DFT results

## β-Si<sub>3</sub>N<sub>4</sub>(0001) (6.0 NH<sub>2</sub>/nm², 6.0 NH/nm²), N atom (in C6H19HfN4; bonded to H, N and Hf; accepting an H bond from N) of the adsorbed product of the step N-Hf(NEtMe)3* + N2H4 → N-Hf(NEtMe)2(NHNH2)* + HNEtMe (earlier: Hf(NEtMe)4 binds at N-H and loses NEtMe as HNEtMe), coverage 0.67 × 10¹⁴ cm⁻²
PBEsol ΔSCF on r2SCAN+rVV10 geometries results
remark: its lab check passed, but had no case like this; the product may have lower forms
BE(N 1s) relative to E<sub>vac</sub> of the surface prior to adsorption (single-line experimental calibration): 402.20 eV
N 1s BE shift from the substrate signal: 1.65 eV

## dehydrated a-SiO<sub>2</sub> (strained, exposed Si sites, 1.4 free OH nm⁻²), N atom (bonded to 3 C; one of 2 alike) of intact adsorbed 1,3-dimethylimidazol-2-ylidene, coverage 0.69 × 10¹⁴ cm⁻²
PBEsol ΔSCF on r2SCAN+rVV10 geometries results
remark: its lab check passed, but had no case like this; one small patch, and a learned potential made the glass; the surface is metastable, as it has a lower form
BE(N 1s) relative to E<sub>vac</sub> of the surface prior to adsorption (single-line experimental calibration): 407.52 eV